DFT results

| Crystal | Symmetry | System | Theory | Remark | Result | expt. |
|---|---|---|---|---|---|---|
| orthorhombic LuLaO3 | - | - | HSE06@PBE | - | theoretical lowest direct bandgap 7.269 eV | optical gap 5.6 eV (perovskite) |
| Cd7Si | P4/mmm | +0.5% uniaxial strain along [001] | PW91 | - | mean density of states in a window of roughly ±0.2 eV centred on EF 0.346 states/eV per atom | - |
| LiAlNi4Se8 | F-43m | - | GGA-PBEsol | - | mean density of states in a window of roughly ±0.4 eV centred on EF 0.607 states/eV per atom | - |
| AlB3N4 | Imm2 | - | WC | doubtful: it includes the strain energy of another functional's geometry | heat of formation -1.1 eV/atom | - |
| CoNiSeTe | - | freestanding sheet | GGA-PBE | doubtful | E_vac − EF 4.4 eV | - |
| Ti3TaSi4 | Pmmm | -3% uniaxial strain along [001] | GGA-PBEsol | - | cell parameter a 3.603 Å; b-axis length 4.391 Å; lattice parameter c 7.314 Å; mass density 6.269 g/cc; mean distance to the closest neighbouring atom 2.559 Å; minimum first-shell coordination distance d_min of Si 2.539 Å | - |
| Ca2SeSO6 | Pmn21 | - | GGA-PBE | - | cell volume per atom 15 Å^3/atom | - |
| CoNi3Si8 | C2/m | +1% uniaxial strain along [010] | LDA | - | largest Si–ligand distance in the first coordination shell 2.666 Å; average transverse strain -0.285 % | - |